First-principles data

the gas-phase ligand exchange WOF4 + Zn(C2H5)2 → WO(C2H5)F3 + Zn(C2H5)F was studied in ωB97X-D3(BJ), where its W-C distance (new bond in the first product) equals 2.11 Å, its W-C Mayer bond order (new bond in the first product) equals 1.00, its Hirshfeld charge on the W in the first product equals 0.90 e, its Zn-F distance (new bond in the second product) equals 1.76 Å, its Zn-F Mayer bond order (new bond in the second product) equals 0.79 and its Hirshfeld charge on the Zn in the second product equals 0.56 e.

Within DD-RSH-CAM, a substitutional gallium impurity at the molybdenum site in 2H-MoS₂ (remark: this method missed its lab check) is found to have a transition level above valence band (0/-1) of 0.44 eV and a transition level below conduction band (0/-1) of 1.02 eV.

Within LC-ωPBE-D3(BJ)/SMD//B3LYP-D4 with no outer waters, the aqueous conversion of [Bi(C3H4N2)(OH)(H2O)5]²⁺ (distorted pentagonal bipyramidal, singlet, ligand bound by 1 ring N, protonated at ring N) to [Bi(C3H4N2)(OH)(H2O)4]²⁺ (pentagonal pyramidal, singlet, ligand bound by 1 ring N, protonated at ring N) (balanced by liquid water; ligand, in any protonation state: imidazole) (remark: not checked against measurements) is found to have a standard Gibbs energy change at 25 °C of -11.9 kJ/mol.

An In atom (bonded to 6 O at 2.15 to 2.49 Å; 3.1 Å from the defect's centre; 0.7 Å into the amorphous InGaZn4O7 from the interface) at an O vacancy with added 2 F (charge 0; 0.9 Å into the amorphous Al2O3 from the interface) in a stack of a-Al₂O₃/a-InGaZn₄O₇ stack was studied in HSE06 ΔSCF (remark: atoms' shifts narrowly missed their lab check; one small model of the interface), where its core-level In 3d binding-energy shift (relative to the mean line inside the amorphous InGaZn4O7 without the defect) equals 0.65 eV.

Within ωB97M-V/SMD//B3LYP-D4, the first reaction intermediate formed when HF breaks the Ge-O bond of GeF₃-OGe(OH)₃ (a model cluster for GeO₂) in water (3 further explicit waters, etchant at 1 mol/L, associative path; at this point: adduct) is found to have a Ge-O Wiberg bond order (bond to the leaving group) of 0.73, an intrinsic atomic orbital charge on the central Ge of 1.91 e and an intrinsic atomic orbital charge on the leaving O of -0.93 e.

The etch step (*Cl)2(*O)3AlCl → the surface without it + AlCl3(g) (AlCl3 leaving; once the site has reacted with 3 HCl) on pristine α-Al₂O₃(0001) (1.37 nm² cell) was studied in r2SCAN+rVV10 (remark: the saddle covers only part of the step), where its zero-point correction to the activation barrier equals -0.01 eV.

Within PBEsol ΔSCF on r2SCAN+rVV10 geometries, a surface O atom (bonded to 3 Si; 3.7 Å below the adsorbate-free surface's top heavy atom) beside reacted SiPh(OMe)3 (split into C8H11O2Si (on O) and CH3O (on Si)) on dried non-crystalline SiO₂ with strained, surface-exposed Si and free OH at an areal density of 1.4 nm⁻² (coverage 0.69 per nm²) (remark: its lab check passed, but had no case like this; one small patch, and a learned potential made the glass; the surface is metastable, as it has a lower form; other products may be lower) is found to have a core-level O 1s binding energy (from the vacuum level of the adsorbate-free surface, calibrated to one measured line) of 538.99 eV and a core-level O 1s binding-energy shift (relative to the substrate's own line) of 0.81 eV.

Within RPBE ΔSCF on r2SCAN+rVV10 geometries, a surface Al atom (bonded to 9 Al, and to Cl of the adsorbate; 0.1 Å above the adsorbate-free surface's top heavy atom; one of 2 alike) beside intact adsorbed BCl3 on pristine aluminum (111) substrate (coverage 0.91 per nm²) (remark: its lab check passed, but had no case like this) is found to have a core-level Al 2p3/2 binding energy (from the Fermi level, calibrated to one measured line) of 73.03 eV and a core-level Al 2p3/2 binding-energy shift (relative to the substrate's own line) of 0.39 eV.

Within ωB97M-V without VV10//ωB97X-D3(BJ), gaseous CoOI (name: iodooxocobalt) is found to have a dipole moment of 0.26 D.

Si(NH₂)₃–N(CH₃)SiH₃ + H2O (aqueous Si–N cleavage assisted by H₃PO₄, SiCN cluster model) (3 further explicit waters, etchant at 1 mol/L, associative path) was studied in ωB97M-V/C-PCM//B3LYP-D4 (remark: this method missed its lab check), where its Gibbs energy of the fourth transition state relative to the separated reactants (Si-O forms, 25 °C) equals 16.9 kJ/mol, its Gibbs energy of the fourth intermediate relative to the separated reactants (adduct, 25 °C) equals -8.1 kJ/mol, its Gibbs energy of the fifth intermediate relative to the separated reactants (adduct, 25 °C) equals -85.2 kJ/mol, its Gibbs energy of the sixth transition state relative to the separated reactants (Si-O breaks, 25 °C) equals 0.8 kJ/mol, its Gibbs energy of the sixth intermediate relative to the separated reactants (adduct, 25 °C) equals -16.7 kJ/mol and its Gibbs energy of the seventh intermediate relative to the separated reactants (adduct, 25 °C) equals -49.1 kJ/mol.

A Cl atom (in Cl2HMoO; bonded to Mo; one of 2 alike) of reacted MoO2Cl2 (split into Cl2HMoO (with H from the slab, on Si) and O (on Si)) on Si(100)-(2×1), with one H on each dimer atom (coverage 0.85 per nm²) was studied in r2SCAN on r2SCAN+rVV10 geometries (remark: other products may be lower), where its Bader charge of Cl (ground state) equals -0.49 e.

Within HSE, an interstitial hydrogen atom in CdTe (in the lowest form on its migration path) (remark: not checked against measurements) is found to have a lowest principal value of the elastic dipole (positive if it expands the crystal) (charge +1, Fermi level at the valence band top) of 5.0 eV, a middle principal value of the elastic dipole (positive if it expands the crystal) (charge +1, Fermi level at the valence band top) of 5.0 eV and a highest principal value of the elastic dipole (positive if it expands the crystal) (charge +1, Fermi level at the valence band top) of 6.5 eV.

Si-substituted Pca2₁ Hf₀.₅Zr₀.₅O₂, 6.25% of cation sites ((111) film at -1% biaxial strain, one quasi-random Hf15Zr15Si2O64 cell) was studied in r2SCAN+rVV10, where its volume per cation site equals 33.05 Å³, its mean polar displacement of the anions from their fluorite sites equals 0.223 Å and its mean in-plane stress (positive if tensile) equals -3.0 GPa.

A substitutional gold impurity at the silicon site in β-Si₃N₄ was studied in r²SCAN, where its Bader charge of the Au atom (defect charge -2) equals 0.55 e and its Bader charge of the Au atom (defect charge -3) equals 0.18 e.

Within ωB97M-V//ωB97X-D3(BJ), the electron-induced loss of a singly charged fluorine cation from gas-phase TaH₂F leaving neutral TaH₂ and 2 free electrons (remark: not checked against measurements; a ground state's spin is unsure) is found to have a thermochemical threshold energy at 0 K of 24.33 eV.

Within HSE06 on r2SCAN+rVV10 geometries, a free-standing (100)-oriented film of polar orthorhombic HfO₂ (Pmn21, 7 cation layers thick) (indexed on a 3.4 × 5.1 × 3.8 Å cell, bare) (remark: not checked against measurements; it may have no barrier to the lower form; only metastable; the k-mesh can miss a band edge) is found to have an electron affinity (from the bulk band edge, mean of both faces) of 0.95 eV.

Within optB88-vdW on rev-vdW-DF2 geometries, an ordered monolayer of the phosphonic acid C12H27O3P (R-PO(OH)2 → RPO3* + H2, R = dodecyl) on pristine (0001) facet of Ru (remark: this kind of calculation missed its lab check) is found to have a packing density with the lowest energy per molecule (out of 3.17, 3.97 and 4.54) of 4.54 molecules/nm².

one Zr atom on suspended single-layer 1H-MoSe₂ with two vertically aligned Se vacancies, one per face (at the transition state for passing through) was studied in r2SCAN+rVV10, where its deformation energy of the sheet equals 3.41 eV.

In-site-doped In₂O₃ (Ia-3) with [Sb]/([Sb] + [In]) = 3.12% (9.5×10²⁰ cm⁻³) (periodic array of neutral dopants, site beside 6 O, at the undoped r2SCAN lattice, lowest competing form, site symmetry -3) was studied in r²SCAN (remark: not checked against measurements), where its energy relative to the preferred form with site symmetry -3 equals 0.020 eV, its mean nearest-neighbor distance of Sb equals 2.162 Å and its displacement of Sb from the lattice site equals 0.00 Å.

Within GGA-PBEsol, polar orthorhombic (Pca21) HfO2 with Gd on 12.5% of the cation sites and Ta on 12.5% of the cation sites (stress-free, one quasi-random Hf24Gd4Ta4O64 cell, single domain, axis 1 the long one and 3 along the polarization as counted from fluorite) (remark: not checked against measurements) is found to have an elastic constant C44 of 84 GPa, an elastic constant C55 of 82 GPa and an elastic constant C66 of 122 GPa.

the aqueous cleavage of the Si-O bond of Si(CH3)2(CH2OC(O)(C(CH3)(=CH2)))-OCH3 by acid hydrolysis with H3O⁺ (3 further explicit waters, etchant at 1 mol/L, associative path) was studied in ωB97M-V/SMD//B3LYP-D4 (remark: this method missed its lab check; the change with temperature is unreliable), where its Gibbs energy barrier at 80 °C (largest rise from the reactants or any minimum reached first) equals 67.5 kJ/mol, its log10 of the Eyring rate per bond in s⁻¹ (80 °C, 1 mol/L of etchant) equals 2.9, its Gibbs energy barrier at 160 °C (largest rise from the reactants or any minimum reached first) equals 84.6 kJ/mol and its log10 of the Eyring rate per bond in s⁻¹ (160 °C, 1 mol/L of etchant) equals 2.8.

Within HSE06 on r2SCAN+rVV10 geometries, Zr-doped tetragonal HfO₂ (P42/nmc, 50% cation substitution) with dopants sequentially filling adjacent cation planes perpendicular to the a axis of the polar phase (stress-free, Hf16Zr16O64 cell) (remark: the same calculation in r2SCAN+rVV10 missed its lab check) is found to have an energy relative to the polar Pca21 phase of 54.0 meV per formula unit.

Ga-doped In₂O₃ (Ia-3, 6.25% of In sites substituted, 1.9×10²¹ cm⁻³) (periodic array of neutral dopants, site beside 6 O, at the undoped r2SCAN lattice, site symmetry -3, no spin-orbit coupling) was studied in LAK on r2SCAN geometries (remark: not checked against measurements; another form is close in energy, and other methods may prefer it), where its number of free carriers per dopant in the host's bands equals 0.00.

fcc Cu(322) with a flat, clean surface (primitive surface cell) was studied in r2SCAN + Boltzmann transport (remark: this method missed its lab check), where its diffuseness 1 - p of electron scattering (share of drift momentum lost, 0 if specular) equals 0.364, its added resistivity times thickness per surface of a thick film (averaged over current directions) equals 4.26 μΩ cm nm, its added resistivity times thickness per surface of a thick film (current along [01-1]) equals 3.23 μΩ cm nm, its added resistivity times thickness per surface of a thick film (current along [4-3-3]) equals 5.29 μΩ cm nm, its diffuseness 1 - p of electron scattering (share of drift momentum lost, 0 if specular) (before relaxation) equals 0.369 and its added resistivity times thickness per surface of a thick film (if it were fully diffuse) equals 11.72 μΩ cm nm.